{"formula": "MnRhPtAl", "sg": "F-43m", "case": "(110) surface, 4.3 Å film", "xc": "PBEsol", "mean distance to the nearest neighbour [Å]": 2.560, "distance between the film's outermost nuclei [Å]": 2.393, "shortest distance between two atoms [Å]": 2.544}
{"formula": "(11-20)-oriented NiAs-type NbS surface", "case": "4.9 Å film", "xc": "r²SCAN", "mean distance to the nearest neighbour [Å]": 2.433, "distance between the film's outermost nuclei [Å]": 3.588, "shortest distance between two atoms [Å]": 2.378}